Simulation summary

| Compound | Case | Functional | Distance from Mg to N (the nearest N) [Å] | Stretching force constant between Mg and N (the nearest N) [eV/Å²] | Distance from Mg to N (the 2nd to 3rd nearest N) [Å] | Stretching force constant between Mg and N (the 2nd to 3rd nearest N) [eV/Å²] | Distance from Mg to N (the 4th to 5th nearest N) [Å] | Stretching force constant between Mg and N (the 4th to 5th nearest N) [eV/Å²] |
|---|---|---|---|---|---|---|---|---|
| w-AlN | point defect Mg_{i}, electrically neutral | GGA-PBEsol | 1.99 | 7.2 | 2.20 | 0.7 | 2.26 | 0.4 |